compound  space group  case  method  remark  result
pristine Ru(0001) slab  -  band of the symmetric Ru-Ti stretch of Ti bonded to two Cl and four Ru (mixed with the symmetric Ti-Cl stretch of Cl bonded to Ru and Ti; one mode per cell) at the reacting site before the step TiCl2* → TiCl* + Cl* (earlier: TiCl4 dissociates at its bond to Cl, then the fragment gives Cl to the face), cell covering 1.0 square nanometres  PBEsol  -  mean length of the bonds involved in the stretch 2.424 Å
In-Ga-Zn oxide (amorphous, 1:3:6 metal atomic ratio)  -  Zn atom (bonded to 4 O; 3.55 Å from the defect) at an O vacancy holding one H (charge +1; as H on metal; the missing O was bonded to 4 Zn; nearest metals Zn at 1.8 Å, Zn at 2.1 Å, Zn at 2.7 Å, Zn at 2.8 Å and Ga at 3.5 Å)  r2SCAN  such values missed their lab check; a learned potential made the glass  ⁶⁷Zn C_Q 17.4 MHz; electric field gradient asymmetry parameter 0.40
Si–N bond-breaking reaction of Si(NH2)2(OH)-NH2 (a cluster representing silicon nitride) with HF and HCl in water  -  associative route in 1 M pre-associated etchant with 3 extra explicit solvent waters  ωB97M-V/SMD//B3LYP-D4  this method missed its lab check  relative electronic energy of intermediate 3 (adduct, separated reactants as zero) -189.8 kJ/mol; electronic energy of the fourth transition state relative to the separated reactants (Si-F forms) -171.0 kJ/mol; electronic energy change from the separate reactants to the fourth intermediate (adduct) -266.4 kJ/mol; relative electronic energy of the Si–N bond-breaking transition state TS5 (separated reactants as zero) -220.2 kJ/mol; ΔE_elec of the product complex vs. separated reactants -251.6 kJ/mol
amorphous In-Zn oxide (In:Zn = 1:2)  -  O atom (bonded to 3 In and 1 Zn; to 3 In without the defect; 2.61 Å from the defect) at interstitial H (charge -1; as a hydroxyl; nearest metals Zn at 2.4 Å, Zn at 2.5 Å, In at 2.9 Å, Zn at 3.0 Å and In at 3.1 Å)  HSE06 on r²SCAN geometries  such values missed their lab check; a learned potential made the glass; it may ionize in a larger cell; metals trap two of the electrons, and in HSE06 such forms are almost never as stable as charge +1; includes a lasting rearrangement of the glass; the sign means little, as η is near 1  oxygen-17 quadrupolar coupling C_Q -4.06 MHz
interstitial H in the subsurface of ferromagnetic Ni(100)  -  1.8 H/nm², most stable site at depth ≤ 2.15 Å  rev-vdW-DF2  this method missed its lab check on pure metals  absorption energy of H relative to ½ H2(g) (negative = exothermic) 0.21 eV; energy with respect to surface-adsorbed H 0.70 eV
amorphous HfO2 on an amorphous InGaZnO4 substrate  -  Hf atom (bonded to 6 O at 1.99 to 2.23 Å; 5.5 Å from the defect's centre; 1.0 Å into the amorphous HfO2 from the interface) at a Ga vacancy with added 2 H (charge -1; 4.0 Å into the amorphous InGaZnO4 from the interface) in a stack  HSE06 ΔSCF  atoms' shifts narrowly missed their lab check; one small model of the interface; includes a wider rearrangement of the stack; the passivant doesn't stay bonded at the defect; the frozen core made Hf's shifts 21% too large in test molecules  Hf 4f core-level shift with respect to the mean binding energy in the interior of a-HfO2 without the defect -0.31 eV
hydroxylated (101) face of α-cristobalite SiO2 with 4.9 OH nm⁻² present as single silanols  -  band of the symmetric Si-C stretch of CH3 bonded to Si (mixed with the symmetric Si-O stretch of O bonded to two Si; one mode per cell) at the reacting site before the step O-SiMe3* + AlCl3 → O-AlCl2* + SiMe3Cl (earlier: SiMe3(NMe2) binds at O-H and loses NMe2 as HNMe2), cell covering 1.6 square nanometres  r²SCAN+rVV10  -  mean length of the bonds involved in the stretch 1.860 Å; bond-parallel Cartesian force constant k_∥ between the two bonded atoms 15.3 eV/Å²
Ti  #194  Ca diffusion by exchange with a vacancy, substitutional on the Ti site, paired with V_Ti  r2SCAN  not checked against measurements; a structure wasn't relaxed in its final electronic state  migration energy for three-dimensional diffusion 0.88 eV; energy of the highest solute–vacancy exchange transition state above the lowest-energy solute–vacancy pair 0.88 eV; solute–vacancy binding energy (positive = attractive) 0.70 eV
amorphous In-Zn mixed oxide with a molar In-to-Zn ratio of 5:1  -  O atom (bonded to 3 In; 3.27 Å from the defect) at an O vacancy (charge +2; the missing O was bonded to 3 In; nearest metals In at 2.3 Å, In at 2.4 Å, In at 2.4 Å, In at 3.2 Å and In at 3.5 Å)  r2SCAN  not checked against measurements; a learned potential made the glass; without the cell's charged background, about 0.2 eV higher per unit of positive charge; with the core hole its sign may differ  O 1s binding energy shift in the initial-state approximation, relative to the O mean in the pristine film -0.04 eV; initial-state O 1s core-level shift (CLS) from the same atom's binding energy in the pristine structure 0.19 eV
Pd2Si  #189  Mg diffusion by exchange with a vacancy, substitutional on the Pd site, paired with V_Pd  RPBE on r²SCAN geometries  not checked against measurements; the whole cell distorts, so it may depend on the cell's size; activation energies built on it missed their lab check  in-plane migration barrier, (001) plane 1.07 eV; upper bound on the barrier to 3D long-range migration, E_m 1.36 eV; energy of the highest solute–vacancy exchange transition state above the lowest-energy solute–vacancy pair 0.42 eV
GaSb  F-43m  in uniaxial strain normal to (111), lateral lattice held  r2SCAN  -  interatomic distance of the most elongated Ga-Sb neighbor pair at 0% strain in tension 2.657 Å; interatomic distance of the most elongated Ga-Sb neighbor pair at 1.2% strain in tension 2.677 Å; interatomic distance of the most elongated Ga-Sb neighbor pair at 3% strain in tension 2.711 Å; interatomic distance of the most elongated Ga-Sb neighbor pair at 6% strain in tension 2.774 Å; interatomic distance of the most elongated Ga-Sb neighbor pair at 9% strain in tension 2.845 Å; interatomic distance of the most elongated Ga-Sb neighbor pair at 12% strain in tension 2.931 Å
β-Ga2O3  C2/m  Ca on Ga's site next to a vacancy of O, on the Ga site with 4 O neighbours at a mean 1.84 Å and the O site with 3 Ga neighbours at a mean 1.91 Å, net spin 1 μB at charge +2 and 0 μB at charge +1, in a metastable form at charge +1  DD-r²SCAN  the host also self-traps holes; such values missed their lab check  vertical excitation energy from the VBM to the defect level, initial charge state +2 2.81 eV
B_i (within the layer) in free-standing single-layer InSe  -  -  HSE06  the same atoms are lower as another defect; such sites, shapes and spins missed their lab check  N_↑ − N_↓ (q = 0) 1 μ_B; shortest B–Se interatomic distance at charge 0 2.01 Å; B Bader charge, charge state 0 -0.23 e; N_↑ − N_↓ (q = -1) 0.0 μ_B; shortest B–Se interatomic distance at charge -1 2.07 Å; B Bader charge, charge state -1 -0.37 e
amorphous In-Ga mixed oxide with a molar In-to-Ga ratio of 2:1  -  O atom (neighbours Ga at 1.99 Å (which has 5 O), In at 2.09 Å (4 O), In at 2.15 Å (5 O), In at 2.65 Å (6 O)), defect-free cell from quench 4, reconstructed into a lower-energy geometry, 1 eV spectral smearing, energy scale anchored to the experimental peak of ZnO  LAK with a full core hole on r²SCAN geometries  such values missed their lab check; a learned potential made the glass  oxygen K-edge photoabsorption onset (defined by σ reaching 0.25 Mb) 530.64 eV; normalized first moment of the O K-edge XAS spectrum over 528–548 eV 538.29 eV; O K-edge XANES peak energy (peak 1 of 3) 532.7 eV; energy position of oxygen K-edge XANES peak 2 of 3 534.5 eV; position of the 3rd of 3 oxygen K-edge X-ray absorption peaks 539.8 eV
β-Si3N4(0001) functionalized with NH2 at 6.0/nm² and NH at 6.0/nm²  -  band of the scissor of NH2 bonded to Hf and N (mixed with the scissor of NH2 bonded to Hf and Si; one mode per cell) at the reacting site after the step N-HfCl3* + N2H4 → N-HfCl2(NHNH2)* + HCl (earlier: HfCl4 binds at N-H and loses Cl as HCl), cell covering 1.5 square nanometres  rev-vdW-DF2  not checked against measurements; the product may have lower forms  per-cell infrared absorption intensity for light polarized normal to the surface 5.9 km/mol
bare Ag(111)  -  ordered monolayer of the phosphonic acid C4H11O3P (R-PO(OH)2 → RPO3* + H2, R = butyl), 4.63 molecules per nm², 1 per cell  rev-vdW-DF2  this kind of calculation missed its lab check; such changes were mostly too negative  change in work function after coating (Δφ) 0.42 eV